The etch step (*Si)(*SiH)2SiF + HCl(g) → (*SiH)2SiClF + *SiH (HCl breaking the Si-Si back bond) on Si(110), with one H on each top Si atom (1.25 nm² cell) was studied in r²SCAN+rVV10, where its Si-Cl distance at the transition state (a bond that the reaction forms) equals 2.69 Å, its Si-H distance at the transition state (a bond that the reaction forms) equals 1.95 Å, its chlorine–hydrogen separation in the transition state for the bond that breaks equals 1.50 Å, its scissile Si–Si bond length in the transition-state geometry equals 2.87 Å and its lower bound on the imaginary frequency of the transition state equals 510 1/cm.